Simulation summary

Within r²SCAN+rVV10, H2O adsorbed on a full inhibitor layer of methanesulfonic acid (bound by MeSO3H → CH3SO3* + ½ H2; 5.4 per nm²) on clean Cu(111) (surface cell area 1.48 nm²) (remark: this method missed its lab check on layers' densities and losses; includes a rearrangement of the surface) is found to have a molecular adsorption energy (negative if bound) of -0.63 eV.
Within CCSD(T)//ωB97X-D3(BJ), gaseous RhHCl2 (name: dichlorohydridorhodium) (remark: not checked against measurements) is found to have an anion vertical detachment energy of 3.72 eV.
The Sb_{B} defect in c-boron nitride (net charge +2 e) was studied in r²SCAN, where its displacement of Sb from the lattice site equals 0.00 Å.
Within HSE, C_{Si}-C_{Si} in quartz (silicon dioxide) [P3₂21, no. 154] (defect charge +1, electron spin 1/2, point symmetry ~C1) is found to have a net spin on all the C atoms of 0.00 electrons, a net spin on all the O atoms of 1.00 electrons and a net spin on all the Si atoms of 0.00 electrons.
Within RPBE ΔSCF on r²SCAN+rVV10 geometries, an Al atom (in CH3Al; bonded to C, and to 3 Ru of the surface) of reacted AlMe3 (split into CH3Al (on Ru) and 2 × CH3 (on Ru)) on clean Ru(0001) (coverage 0.99 × 10¹⁴ cm⁻²) (remark: not checked against measurements; other products may be lower) is found to have a core-level Al 2p3/2 binding-energy shift (relative to Al bonded to 3 C in gaseous AlMe3, after adding the adsorbate-free surface's work function) of -2.17 eV.
Within r²SCAN+rVV10//rev-vdW-DF2, the step in which adsorbed Al(C₂H₅)₂ and adsorbed Ta(CH₃)₃Cl₂ react to give adsorbed Al(C₂H₅)₂Cl and adsorbed Ta(CH₃)₃Cl on Al-terminated Al₃Ta(110) (remark: this method puts whole depositions too far uphill; an adsorbed state has a lower form, perhaps behind a barrier) is found to have a reaction energy (each species adsorbed separately) of -2.41 eV.
Ag on Sn's site in rutile SnO2 [P42/mnm] (in its lowest form at each charge) was studied in HSE (remark: not checked against measurements), where its transition level above valence band (+1/0) equals 0.89 eV, its pressure coefficient of the transition level's height above the valence band (+1/0) equals 16 meV/GPa and its pressure coefficient of the transition level's depth below the conduction band (+1/0) equals 39 meV/GPa.
Within HSE, Pt on Si's site in β-Si3N4 [P63/m] (charge -1, spin 1/2, about C1 symmetry, nucleus: Si with 4 N at 1.66 to 1.74 Å, 3.11 Å from the atom with the most spin) is found to have a net spin on the atom (in its Voronoi cell) of 0.004 electrons, a net s spin on the atom (in its PAW sphere) of 0.001 electrons, a net p spin on the atom (in its PAW sphere) of 0.001 electrons and a net d spin on the atom (in its PAW sphere) of 0.002 electrons.
gaseous Hdmpd (name: 2,4-dimethyl-1,3-pentadiene) was studied in CCSD(T)//ωB97X-D3(BJ), where its vertical ionization energy equals 8.62 eV and its adiabatic ionization energy equals 8.10 eV.
An ordered monolayer of the alkene C14H28 (Si-H* + R-CH=CH2 → Si-CH2CH2R*, R = dodecyl) on hydrogen-terminated silicon (111) surface with a single hydrogen atom on every outermost silicon atom (molecular coverage 3.91 nm⁻², 2 per periodic cell) was studied in r²SCAN+rVV10 on rev-vdW-DF2 geometries (remark: not checked against measurements), where its reaction energy per molecule (from the uncoated surface and the gas, negative if favourable) equals -2.45 eV.
An O atom (neighbours Ga at 1.86 Å (which has 4 O), In at 2.12 Å (4 O), In at 2.44 Å (6 O), In at 2.49 Å (6 O); 2.95 Å from the defect) at an O vacancy (charge +1; the missing O was bonded to 3 In and 1 Ga; nearest metals Ga at 1.5 Å, In at 1.9 Å, In at 2.3 Å, In at 2.9 Å and Ga at 3.7 Å) in a-In–Ga–Zn–O with cation ratio In:Ga:Zn = 3:2:1 was studied in HSE06 on r²SCAN geometries (remark: not checked against measurements; a learned potential made the glass; this form is never the stable one in HSE06), where its isotropic ¹⁷O hyperfine coupling equals -35.0 MHz, its principal ¹⁷O hyperfine value (smallest in size) equals -19.2 MHz, its principal ¹⁷O hyperfine value (middle in size) equals -19.2 MHz and its principal ¹⁷O hyperfine value (largest in size) equals -66.7 MHz.
An O atom (bonded to 1 In and 3 Zn; 3.19 Å from the defect) at an O vacancy holding two H (charge +2; as one H on metal and a hydroxyl; the missing O was bonded to 1 In and 3 Zn; nearest metals Zn at 1.9 Å, Zn at 1.9 Å, In at 2.4 Å, Zn at 2.5 Å and Zn at 3.0 Å) in amorphous In-Zn oxide (In:Zn = 1:3) was studied in LAK on r²SCAN geometries (remark: such values missed their lab check; a learned potential made the glass), where its quadrupole coupling C_Q of ¹⁷O equals 1.56 MHz.
Within transition-state theory on rev-vdW-DF2//r²SCAN+rVV10, the ligand transfer F* + Hacac → acac* + HF, which hands acac to a top Al atom (originally bonded to 2 O and 2 F) on fluorinated α-Al₂O₃ (0001) surface with an F coverage of 10.2 nm⁻² (1.37 nm² supercell) (remark: r2SCAN+rVV10 missed its lab check on barriers; the starting site has a lower form) is found to have a log10 of the rate constant of crossing the barrier in s⁻¹ (from the adsorbed state, 150 °C) of 5.2, a log10 of the rate constant of crossing the barrier in s⁻¹ (from the adsorbed state, 250 °C) of 6.6 and a log10 of the rate constant of crossing the barrier in s⁻¹ (from the adsorbed state, 350 °C) of 7.5.
the dissociation of SiH₂I₂* into SiHI₂* and H* on the Si-terminated TiSi(210) surface (lattice parameters b < c < a) was studied in harmonic transition-state theory on r²SCAN+rVV10//rev-vdW-DF2 (remark: the same calculation in rev-vdW-DF2 missed its lab check on barriers; a bond is so stretched that an adsorbate may be little more than its pieces; it probably has a faster way to split), where its log10 of the backward rate constant in s⁻¹ (300 °C, per site at unit coverages) equals 10.0.
Within r²SCAN+rVV10, the reaction Si-C + H2 → Si-H + H-C of one molecule with one Si-C bond in amorphous SiOCN with 11% H (modelled as Si40O40N18C10H14) (at one 1.83 Å bond picked as typical, with the attacked Si bonded to 1 O, 1 N and 2 C, and the leaving C to 4 Si at angles of 105°, 107° and 117° to the bond, with the molecule beside it, before it reacts) (remark: the glass is a bond-switching model) is found to have a distance from the attacked Si to the leaving C of 1.84 Å, a distance from the attacked Si to the molecule's attacking H of 4.35 Å, a distance from the molecule's attacking H to the transferred H of 0.75 Å and a distance from the leaving C to the transferred H of 5.52 Å.
an isolated pair of neutral Ca atoms (lowest electronic state found, relative to the separate atoms) was studied in scalar-relativistic Hartree-Fock (remark: not checked against measurements), where its interaction energy (1.1 Å apart) equals 71.75 eV, its interaction energy (1.2 Å apart) equals 51.94 eV, its interaction energy (1.3 Å apart) equals 38.34 eV, its interaction energy (1.4 Å apart) equals 28.62 eV, its interaction energy (1.5 Å apart) equals 21.49 eV and its interaction energy (1.6 Å apart) equals 16.35 eV.
The Mn_{Si} defect in 4H-silicon carbide (4H, charge state -2, S = 5/2, hexagonal Si site, approximately C_3v symmetry) was studied in DD-PBE0 on HSE06 geometries, where its net spin on all the C atoms equals 0.40 electrons, its net spin on all the Mn atoms equals 4.24 electrons and its net spin on all the Si atoms equals 0.36 electrons.
The etch reaction Mo(s) + Hhfac(g) → Mo(hfac)(g) + 0.5 H2(g) of Mo (bulk) [Im-3m] was studied in r²SCAN+rVV10, where its overall reaction energy per atom removed equals 4.06 eV.
Within r²SCAN, interstitial O in a non-crystalline In-Ga-Zn mixed oxide (In:Ga:Zn = 2:1:2 by moles of metal) (charge 0, as a peroxide ion, with O bonded to Zn at 1.99 Å, Zn at 1.99 Å, and O bonded to Zn at 1.96 Å, In at 2.24 Å) (remark: a learned potential made the glass) is found to have a O-O bond length of 1.485 Å, a highest harmonic wavenumber of the defect's atoms, with the host held of 870 cm-1 and a mean Bader charge of that O of -0.71 e.
Within RPBE//rev-vdW-DF2, the dissociation of adsorbed CHNH into adsorbed HCN and H on Ni/Si-terminated NiSi(010) (b < a < c setting) is found to have an activation barrier from the adsorbed reactant of 1.26 eV.
Slip by 1/2[11̄1] on the (110) plane in ruthenium aluminide [Pm3̄m, no. 221] (in-plane biaxial strain of −2% (negative = compressive)) was studied in LDA on r²SCAN geometries (remark: not checked against measurements), where its unstable stacking fault energy (relaxed only along the normal) equals 1177 mJ/m² and its fault energy after the whole slip (relaxed only along the normal) equals 631 mJ/m².
dissociative ionization of gaseous FeBr(CO)₃ by electron impact to give FeBr(CO)₂ + CO⁺ + 2 e⁻ was studied in PBE0-D3(BJ)//ωB97X-D3(BJ) (remark: not checked against measurements; a ground state's spin is unsure), where its thermochemical threshold energy at 0 K equals 14.78 eV.
Within RPBE, the jump of one matrix silicon atom into an adjacent vacant silicon site in yttrium monosilicide [Cmcm, no. 63] (d = 2.5 Å, Δ(x, y, z) = (0, -0.15, -0.5) in fractional coordinates) (remark: not checked against measurements; not relaxed in its magnetic state) is found to have an energy barrier of 0.81 eV.
A surface Ti atom (bonded to 8 Si, and to N of the adsorbate; 0.1 Å below the adsorbate-free surface's top heavy atom) beside adsorbed atomic N on clean (001) face of TiSi₂ in the C54 structure (coverage 0.64 × 10¹⁴ cm⁻²) was studied in RPBE ΔSCF on r²SCAN+rVV10 geometries (remark: its lab check passed, but had no case like this; the thin slab distorts; the surface is metastable, as it has a lower form), where its core-level Ti 2p3/2 binding-energy shift (relative to the substrate's own line) equals 0.49 eV.
Within GGA-PBEsol, Ti4 cluster adsorbed on monolayer WSe₂ (most stable cluster geometry obtained, surface reaction not included) (remark: the same calculation in r2SCAN+rVV10 missed its lab check) is found to have a binding energy per atom against isolated adatoms (positive if bound) of 1.60 eV, an energy per atom relative to the bulk metal of 2.13 eV, a binding energy per atom against free atoms (positive if bound) of 3.69 eV and an energy to split into adsorbed clusters of 2 and 2 atoms of 3.46 eV.
Within LDA on r²SCAN+rVV10 geometries, a free-standing (011) film of 5 cation layers cut from antipolar orthorhombic (Pbca) ZrO2 (indexed on a 10.1 × 5.3 × 5.1 Å cell, bare) (remark: not checked against measurements) is found to have a surface energy (mean of both faces) of 1.86 J/m², an energy relative to the bulk monoclinic (P21/c) phase of 884.2 meV per cation, an energy of the crystal that it was cut from relative to the bulk monoclinic (P21/c) phase of 26.4 meV per cation and a magnitude of the difference between its faces' vacuum levels of 0.01 eV.
The Cl_{F} defect in α-aluminum trifluoride [R3̄c, no. 167] was studied in r²SCAN, where its Bader charge of the Cl atom (defect charge +2) equals 0.33 e, its Bader charge of the Cl atom (defect charge +1) equals -0.14 e and its Bader charge of the Cl atom (defect charge 0) equals -0.80 e.
YPdGa [Pnma, no. 62] (r2SCAN cell and atomic positions, with c > a > b) was studied in GGA-PBEsol, where its product ρλ of resistivity and mean free path (constant mean free path, along a) equals 12.6 ×10⁻¹⁶ Ω m², its product ρλ of resistivity and mean free path (constant mean free path, along b) equals 13.4 ×10⁻¹⁶ Ω m², its product ρλ of resistivity and mean free path (constant mean free path, along c) equals 23.6 ×10⁻¹⁶ Ω m² and its product ρλ of resistivity and mean free path (constant mean free path, from the conductivity's mean over directions) equals 15.3 ×10⁻¹⁶ Ω m².
gaseous Rh(Me-amd)(CO)2 (name: dicarbonyl(N,N'-dimethylacetamidinato)rhodium) was studied in ωB97M-V without VV10//ωB97X-D3(BJ), where its dipole moment equals 3.59 D.
Co(iPr-dad)2 adsorbed on Co/Si-terminated CoSi(100) precovered with 20.5 Co per nm² (1.56 nm² cell, iPr-dad: 1,4-diisopropyl-1,4-diazabutadiene) was studied in optB88-vdW//rev-vdW-DF2 (remark: the same calculation in rev-vdW-DF2 missed its lab check on clean surfaces; it binds differently on the clean surface), where its change in adsorption energy from the clean surface (positive if weaker) equals -2.21 eV.
a shorted capacitor of tetragonal (P4mm) BaTiO3 (001) between Co-ended CoAl(001) electrodes (16 cation planes thick, ending in TiO2 below and BaO above, CsCl-type CoAl strained to fit the film, abrupt single-domain model, polarized away from the top interface, planes counted from the interface that the polarization points away from) was studied in r²SCAN+rVV10 (remark: not checked against measurements), where its mean cation Bader charge in cation plane 7 equals 1.56 e, its mean cation Bader charge in cation plane 8 equals 2.30 e, its mean cation Bader charge in cation plane 9 equals 1.56 e, its mean cation Bader charge in cation plane 10 equals 2.30 e, its mean cation Bader charge in cation plane 11 equals 1.56 e and its mean cation Bader charge in cation plane 12 equals 2.30 e.
the aqueous In(OH)₂(H₂O)-OIn(OH)₂(H₂O) + HF + H₃O⁺ reaction (In–O cleavage, In₂O₃ cluster model) (1 M pre-complexed etchant, +3 explicit H2O, new metal-ligand bond forms first) was studied in PBE0-D3(BJ)/SMD//B3LYP-D4 (remark: this method missed its lab check; includes the metal's uptake of water; the metal may hold too few waters; forms with a further bridge, which can be much lower, were left out), where its Gibbs energy of the reactant complex relative to the separated reactants (25 °C) equals -116.1 kJ/mol, its Gibbs energy of the first transition state relative to the separated reactants (In-F forms, 25 °C) equals -74.4 kJ/mol, its Gibbs energy of the intermediate relative to the separated reactants (with the bond whole and a new group other than water on the metal, 25 °C) equals -117.1 kJ/mol, its Gibbs energy of the second transition state relative to the separated reactants (In-O breaks and H transfer, 25 °C) equals -65.9 kJ/mol and its Gibbs energy of the product complex relative to the separated reactants (25 °C) equals -83.9 kJ/mol.